* the gas-phase protolysis Al(C2H5)3 + CH3CH2OH → Al(CH3CH2O)(C2H5)2 + C2H6: r2SCAN-D4//ωB97X-D3(BJ) (remark: the same calculation in ωB97M-V missed its lab check on activation energies) activation enthalpy at 298 K (from separated reactants, singlet path) -44.4 kJ/mol
* Si₃H₈(ads) → SiH₃SiH₂SiH₂(ads) + H(ads) on Si-terminated NiSi₂(111), PF₃-precovered at 1.7 nm⁻², periodic surface cell of 1.15 square nanometres: rev-vdW-DF2 (remark: not checked against measurements; an adsorbed state may be short-lived) reaction energy (each species adsorbed separately) -0.72 eV
* TiSi [Pnma], magnesium diffusion via vacancies, on the Si site, paired with a V_Si, axes b < c < a, rich limits from the pure elements or spontaneous vacancy formation, competing phases ignored: PBEsol on r2SCAN geometries (remark: the same calculation in r2SCAN missed its lab check; an upper bound; diffusion in real samples may be far faster) activation energy of diffusion with equilibrium vacancies (Ti-rich) 4.13 eV, activation energy of diffusion with equilibrium vacancies (Si-rich) 5.84 eV
* Co monomer on Mo(110) with a quarter of the first-layer atoms replaced by Ge: transition-state theory on PBEsol with r2SCAN+rVV10's prefactor (remark: not checked against measurements; the added element's arrangement is assumed; the prefactor is assumed, and may be tenfold off) rate per path of exchange with a surface atom (25 °C) 3.9e+06 s⁻¹, rate per path of exchange with a surface atom (100 °C) 5.9e+07 s⁻¹, rate per path of exchange with a surface atom (250 °C) 1.3e+09 s⁻¹, rate per path of exchange with a surface atom (400 °C) 7.1e+09 s⁻¹